DFT results

With PBEsol, we obtain for ScTe (scandium monotelluride) in P4/nmm, no. 129 an ω_log of 11.5 meV, a defect-free London length λ_L of 64 nm, a coherence length ξ of the defect-free superconductor of 1314 nm and a twice the first moment of the Eliashberg function α²F(ω) of 98 meV². With HSE06, we obtain for In2GeSiO6 in C2, no. 5 a calculated min. direct gap of 3.26 eV, a ρ_calc of 5.30 g/cc and an E_hull (compound itself excluded from the hull) of 145 meV atom⁻¹.